DFT results

r²SCAN predicts that the (100) face of Sc₂CuAl (P4/mmm) (top layer half a layer of CuAl, then 2 Sc) has a surface energy γ of 1.64 J m-2.
r2SCAN with HSE06 band edges gives Zr on Sc's site in CuScHfS4 (Imma) (remark: further charges may be stable; Its formation energy is below zero at every Fermi level, so either the crystal takes up this defect in bulk, or a competing phase that would limit it isn't listed) a transition level ε(+/0) measured from the VBM of 0.89 eV and a transition level ε(+/0) measured down from the CBM of 0.01 eV.
r²SCAN predicts that the (0001) face of alpha-Sr₃(PO₄)₂ (top layer Sr, then 3 O) has a surface energy γ of 0.63 J m-2.
r²SCAN predicts that Hf₂N (Pnnm) has a DOS at EF with SOC of 0.38 per eV per atom and a cohesive energy per atom with spin-orbit coupling (SOC) of 6.97 eV per atom.
r²SCAN predicts that the (001) surface of UPS (P4/nmm) (ending in S over U) has a local magnetic moment of the topmost U atoms of 2.26 μ_B.
r²SCAN predicts that neutral V_Ga in L12 Fe₃Ga (Pm-3m) (Ga-rich conditions) has an unrelaxed E_form of 2.73 eV and a change in net magnetisation of 2.1 μ_B.
r²SCAN predicts that the (110) surface of Hf4BN3 (Pm-3m) (ending in half a plane of Hf2N2 over Hf2BN) has an electron work function of 2.53 eV.
r²SCAN gives the (011) face of La₆Si₇Br₃ (Pmmn) (top layer Br, then Si) a mean in-plane tensile surface stress of 0.1 N/m.